Simulation summary

MACE-MPA-0 (machine-learned potential) predicts that the (10-10) surface of PtCrSb2 (P-3m1) (7.1 Å film) has an E_surf of 0.7 J/m2.
GGA-PBEsol predicts that rhombohedral Pb5SSe2Te2(11-20) (R3m) (d_slab = 6.6 Å) has an E_surf of 0.5 J/m2.